{"compound": "a single Al adatom on Cu(100) under 1.5% of biaxial tension", "method": "r2SCAN+rVV10", "closest Cu separation at the diffusion saddle point (lowest-barrier hop) [Å]": 2.34, "height h at the TS of the most favorable hop, above the top atom of the clean surface [Å]": 1.89, "Bader charge at the transition state of the lowest-barrier hop [e]": 0.79, "absolute value of the Hirshfeld-projected spin moment on the adatom, easiest-hop TS [μ_B]": 0.00}